Calculated properties

PBEsol on HSE06 geometries run on monoclinic ZrO2 (P21/c), Ir on Zr's site, charge +2, spin 3/2, about C1 symmetry finished: integrated spin density summed over all Ir sites = 1.43 electrons, integrated spin density summed over all O sites = 1.51 electrons, integrated spin density summed over all Zr sites = 0.06 electrons